Computed values

PBEsol on HSE06 geometries gives a substitutional As impurity complexed with a substitutional Pt impurity in diamond cubic Si (charge 0, spin 1/2, about Cs symmetry, nucleus: Pt with 3 Si at 2.31 to 2.33 Å and 1 As at 2.43 Å, part of the defect and with the most spin) (remark: transition-metal guests' couplings missed their lab check; much of the isotropic part may be the PAW potential's error; the orbital term is left out, and may be large) an isotropic ¹⁹⁵Pt hyperfine coupling a of -95.2 MHz.